Computed values

polar orthorhombic HfO2 (space group Pca21), Sr-on-Hf substitution paired with a Sr-on-Hf substitution, charge -1, spin 1/2, about C1 symmetry, nucleus: Sr with 8 O at 2.31 to 3.12 Å, part of the defect, 3.35 Å from the atom with the most spin | PBEsol on HSE06 geometries (remark: the electron may be partly the host's own) | ⁸⁷Sr quadrupole coupling e²Qq/h -58.8 MHz | spin density integrated over the atom's Voronoi cell 0.000 electrons